rev-vdW-DF2//r2SCAN+rVV10 run on amorphous Si3N4 with 4.3 NH2 and 4.3 NH per nm², reaction N-H* + Ru(EtCp)(NC4H4) → N-Ru(EtCp)* + pyrrole (Ru(EtCp)(NC4H4) = (ethylcyclopentadienyl)(pyrrolyl)ruthenium), 1.16 nm² cell (remark: r2SCAN+rVV10 missed its lab check on barriers; its edge-sharing tetrahedra may be unusually reactive; one patch of a glass that a learned potential made; the slab has a lower form) finished: activation barrier (from the adsorbed state) = 1.17 eV, transition-state energy (relative to the separated reactants) = 0.31 eV
r2SCAN+rVV10 run on a-SiO2 with a surface OH coverage of 4.1 per nm², reaction C3H9Si* + H2 → C3H10Si + H* at a full inhibitor layer of hexamethyldisilazane (bound by SiMe3(NHSiMe3) + H* → SiC3H9* + SiC3H11N; 2.8 per nm²), supercell area of 1.45 nm² (remark: this method missed its lab check on layers' densities and losses; one patch of a glass that a learned potential made; the slab has a lower form) finished: activation barrier (from the adsorbed state) = 2.48 eV, transition-state energy (relative to the separated reactants) = 2.46 eV, reaction energy (from the separated reactants to the adsorbed products) = 0.84 eV, reaction energy (from the separated reactants to the separated products) = 1.23 eV, desorption energy of the gaseous product = 0.39 eV
ωB97M-V//r2SCAN+rVV10 with a CCSD(T) cluster correction run on Si(100)-(2×1), with one H on each dimer atom, etch step (*Si)2(*SiH)SiH + HCl(g) → (*Si)2SiHCl + *SiH2 (HCl breaking the Si-Si dimer bond), 1.18 nm² cell (remark: r2SCAN+rVV10 missed its lab check on barriers) finished: activation barrier (from the adsorbed state) = 1.58 eV, transition-state energy (relative to the separated reactants) = 1.44 eV, reverse barrier = 2.38 eV, overall barrier (largest rise from any state to a later one) = 1.58 eV
r2SCAN+rVV10 run on (110) face of molybdenum with 0.5 monolayer of atomic oxygen in a (2×1) superstructure on threefold-coordinated hollow sites, reaction ZnEt2 → ZnEt* + Et* (dissociative adsorption), surface supercell of 1.12 nm² (remark: this method missed its lab check on barriers) finished: activation barrier (from the adsorbed state) = 0.02 eV, transition-state energy (relative to the separated reactants) = -1.26 eV, reverse barrier = 0.63 eV, overall barrier (largest rise from any state to a later one) = 0.02 eV
RPBE//r2SCAN+rVV10 run on Si(110) with H termination away from the reaction site, reaction PH3(g) → PH2* + H* (dissociative adsorption; PH2 goes to the Si atom and H to the Ge atom) at two bonded surface atoms (bare Si and bare Ge), surface supercell of 1.25 nm² (remark: r2SCAN+rVV10 missed its lab check on barriers) finished: activation barrier (from the adsorbed state) = 0.70 eV, transition-state energy (relative to the separated reactants) = 0.27 eV, reverse barrier = 1.49 eV
r2SCAN+rVV10 run on H-precovered GaN(0001), reaction AlCl3(g) + H* → AlCl2* + HCl(g) (exchange with a surface group; the molecule's Cl atom bonds to the surface group's H atom, and the rest of the molecule stays on the surface) at a surface Ga atom, H on 3 of every 4 surface atoms, 1.05 nm² slab cell (remark: not checked against measurements) finished: activation barrier (from an intermediate) = 1.34 eV, transition-state energy (relative to the separated reactants) = -0.70 eV, reverse barrier (from an intermediate) = 1.07 eV, overall barrier (largest rise from any state to a later one, desorption included) = 2.07 eV
ωB97M-V//r2SCAN+rVV10 run on hydroxylated monoclinic ZrO2(-111) with 4.5 bridging OH/nm², reaction O-H* + Ti(NMe2)4 → O-Ti(NMe2)3* + HNMe2 (first ligand exchange), surface supercell of 1.33 nm² (remark: r2SCAN+rVV10 missed its lab check on barriers) finished: activation barrier (from the adsorbed state) = 0.31 eV, transition-state energy (relative to the separated reactants) = -1.51 eV, reverse barrier (from the adsorbed products) = 0.31 eV, overall barrier (largest rise from any state to a later one, desorption included) = 0.31 eV
r2SCAN+rVV10 run on clean Ru(0001), reaction MoO2Cl2 → MoOCl2* + O* (dissociative adsorption), surface supercell of 1.01 nm² (remark: this method missed its lab check on barriers; a higher saddle may lie on the way; the saddle covers only a later part of the step; the saddle may be that of another motion) finished: activation barrier (from the adsorbed state) = 0.62 eV, transition-state energy (relative to the separated reactants) = -3.07 eV
HSE06-D3(BJ)//r2SCAN+rVV10 run on α-AlF3(01-12) at its fivefold site, ligand transfer F* + SnCl4 → Cl* + SnFCl3, which hands Cl to a top Al atom (originally bonded to 5 F), 1.92 nm² cell (remark: r2SCAN+rVV10 missed its lab check on barriers; no saddle was found; the ligand ends on another atom) finished: activation barrier (from the adsorbed state) = 1.98 eV
RPBE//r2SCAN+rVV10 run on bare Co(0001), reaction aniline → NHPh* + H* (dissociative adsorption), 0.84 nm² cell (remark: r2SCAN+rVV10 missed its lab check on barriers) finished: activation barrier (from the adsorbed state) = 0.84 eV, transition-state energy (relative to the separated reactants) = 1.07 eV, reverse barrier = 0.44 eV, overall barrier (largest rise from any state to a later one) = 1.07 eV
r2SCAN+rVV10 run on TiN(111) with a full monolayer of O at the next-layer N lattice sites and 1/3 ML H bonded to O, reaction O-H* + HfCpCl3 → O-Hf(C5H5)Cl2* + HCl (HfCpCl3 = trichloro(cyclopentadienyl)hafnium), supercell area of 0.93 nm² (remark: this method missed its lab check on barriers; a lower path may exist; other bonds change too) finished: activation barrier (from the adsorbed state) = 0.84 eV, transition-state energy (relative to the separated reactants) = -0.09 eV
HSE06-D3(BJ)//r2SCAN+rVV10 run on bare In0.5Ga0.5As(110), etch step HF(g) → F (on 1 In) + H (on 1 As) (HF splitting its H-F bond, starting over In and As), 1.46 nm² cell (remark: not checked against measurements; the alloy is an ordered stand-in) finished: activation barrier (from the adsorbed state) = 0.46 eV, transition-state energy (relative to the separated reactants) = -0.09 eV, reverse barrier = 0.31 eV
RPBE//r2SCAN+rVV10 run on otherwise H-passivated Ge(001) 2×1 strained +1.5% in plane, reaction Cl* + H* → HCl(g) (recombinative desorption) with one atom from each of two neighbouring top atoms that aren't dimerised (GeH-Cl and GeH-H), surface supercell of 2.64 nm² (remark: r2SCAN+rVV10 missed its lab check on barriers; a lower path may exist) finished: activation barrier = 1.70 eV, reverse barrier (from the adsorbed products) = 1.47 eV
optB88-vdW//r2SCAN+rVV10 run on a-Si2N2O (NH2: 1.7 nm⁻², OH: 3.4 nm⁻², NH: 3.4 nm⁻²), reaction O-H* + MoOCl4 → O-MoOCl3* + HCl, supercell area of 1.18 nm² (remark: r2SCAN+rVV10 missed its lab check on barriers; its edge-sharing tetrahedra may be unusually reactive; one patch of a glass that a learned potential made; the slab has a lower form) finished: activation barrier (from the adsorbed state) = 0.42 eV, transition-state energy (relative to the separated reactants) = -0.79 eV
ωB97M-V//r2SCAN+rVV10 run on GaAs(110) clean surface, reaction Zn(CH3)2(g) → ZnCH3* + CH3* (dissociative adsorption; ZnCH3 goes to the As atom and CH3 to the Ga atom) at two bonded surface atoms (bare Ga and bare As), surface supercell of 1.35 nm² (remark: r2SCAN+rVV10 missed its lab check on barriers; a barrierless path may exist; a lower path may exist) finished: activation barrier (from the adsorbed state) = 0.02 eV, transition-state energy (relative to the separated reactants) = -0.48 eV, reverse barrier = 0.94 eV, overall barrier (largest rise from any state to a later one) = 0.02 eV
HSE06-D3(BJ)//r2SCAN+rVV10 with a ωB97M-V cluster correction run on hydrogen-passivated (2×1) reconstruction of the silicon (001) surface, outside the reaction site, reaction Cl* + H* → HCl(g) (recombinative desorption) at neighbouring atoms of two dimers in one row (Si-Cl and Sn-H), surface supercell of 2.36 nm² (remark: r2SCAN+rVV10 missed its lab check on barriers; the saddle may be that of another motion) finished: activation barrier = 2.36 eV, reverse barrier (from the adsorbed products) = 0.04 eV, overall barrier (largest rise from any state to a later one, desorption included) = 2.73 eV
HSE06-D3(BJ)//r2SCAN+rVV10 run on hydroxylated monoclinic-phase HfO2(-111) with a terminal OH density of 2.3 nm⁻², a bridging OH density of 2.3 nm⁻² and 2.3 H2O per nm², etch step *Hf + *OH + HF(g) + NH3(g) → *Hf-F + H2O(g) + NH3(g) (HF turning OH into H2O, with NH3 as the proton's relay), cell area 1.31 nm² (remark: not checked against measurements; a higher saddle may lie on the way; the saddle covers only a later part of the step) finished: activation barrier (from the start of the path) = 0.07 eV, transition-state energy (relative to the separated reactants) = -1.95 eV
ωB97M-V//r2SCAN+rVV10 with a CCSD(T) cluster correction run on 4H-SiC(000-1) with H on all other sites, reaction SiH2(g) + CH3* → CH2(SiH3)* (insertion in a surface bond) at a surface C atom, H* on an C next to the site, 0.98 nm² cell (remark: not checked against measurements) finished: activation barrier (from the adsorbed state) = 0.93 eV, reverse barrier = 2.84 eV
r2SCAN on r2SCAN+rVV10 geometries run on amorphous Si44N62H26 (a model of SiN:H at 20 at.% H concentration), reaction Si-N + CH3OH → Si-OCH3 + H-N of one molecule with one Si-N bond, attack at the Si of one SiN4 unit, 1.76 Å bond taken as typical, leaving N shared by 3 Si at 120° and 122° to this bond (remark: barely checked against measurements; the glass is a bond-switching model; other bonds change too; probably about 0.2 eV too low, to judge by coupled cluster on molecules; the highest of 2 saddles; the attacked bond doesn't fully break; a higher saddle may lie on the way) finished: activation barrier (from the molecule's lowest state beside the bond) = 2.63 eV
r2SCAN+rVV10 run on amorphous InGaZnO4 surface with 6.9 OH nm⁻², etch step *Ga + *OH + HBr(g) → *Ga-Br + H2O(g) (HBr turning OH into H2O, with its Br going to Ga), cell area 1.16 nm² (remark: not checked against measurements; no saddle was found; one patch of a glass that a learned potential made; the barrier from the intact adsorbed state is unknown; the surface is metastable, as it has a lower form) finished: activation barrier (from the start of the path) = 0.00 eV, overall barrier (largest rise from any state to a later one, desorption included) = 0.71 eV
optB88-vdW//r2SCAN+rVV10 run on amorphous WO3 with 4.1 OH per nm² (a model of tungsten's native oxide), reaction C4H9S* + H2O → BuSH + OH* at a full inhibitor layer of butanethiol (bound by BuSH + OH* → C4H9S* + H2O; 4.1 per nm²), 1.46 nm² cell (remark: r2SCAN+rVV10 missed its lab check on layers' densities and losses; an approximate top, which may be no true saddle; one patch of a glass that a learned potential made) finished: activation barrier (from the adsorbed state) = 1.46 eV, transition-state energy (relative to the separated reactants) = 0.91 eV
optB88-vdW//r2SCAN+rVV10 run on bare Pt(111), reaction RuO4 → RuO3* + O*, 1.07 nm² cell (remark: r2SCAN+rVV10 missed its lab check on barriers; a structure isn't fully relaxed; its electronic state is in doubt) finished: activation barrier (from the adsorbed state) = 0.67 eV, transition-state energy (relative to the separated reactants) = -1.14 eV
rev-vdW-DF2//r2SCAN+rVV10 run on Al(111) with a terrace F density of 8.2 per nm², etch step *AlF2 + *F → AlF3(g) (the Al is an adatom, and takes F from the terrace), cell area 1.10 nm² (remark: not checked against measurements; another form of the site takes a further ligand with no barrier; other bonds change too; the saddle may be that of another motion) finished: activation barrier (from the start of the path) = 0.16 eV, overall barrier (largest rise from any state to a later one, desorption included) = 1.85 eV
ωB97M-V//r2SCAN+rVV10 run on a-Al2O3 with a surface OH coverage of 7.2 per nm², reaction O-[C4H12NSi]* + Hf(NMe2)4 → O-Hf(NMe2)3* + [C4H12NSi]NMe2 (Hf(NMe2)4 = tetrakis(dimethylamido)hafnium) at a full inhibitor layer of bis(dimethylamino)dimethylsilane (bound by SiMe2(NMe2)2 + H* → SiC4H12N* + C2H7N; 1.8 per nm²), less one molecule per cell,, supercell area of 1.11 nm² (remark: not checked against measurements; crowded by its periodic images; from a constrained structure, not a true saddle; one patch of a glass that a learned potential made; the slab has a lower form) finished: activation barrier (from the adsorbed state) = 1.41 eV